1. InGaZnO4 in the amorphous state, In atom (neighbours O at 2.09, 2.10, 2.12, 2.17 and 2.50 Å; nearest metal In at 3.18 Å; 2.4 Å from the defect) at an O vacancy (charge +2; the missing O was bonded to 3 In and 1 Zn; nearest metals In at 2.1 Å, Zn at 2.2 Å, In at 2.4 Å, In at 2.9 Å and Ga at 3.0 Å): LAK ΔSCF on r²SCAN geometries (remark: not checked against measurements; a learned potential made the glass; without the cell's charged background, about 0.2 eV higher per unit of positive charge) In 3d core-level binding energy shift relative to the In average in the defect-free film 0.50 eV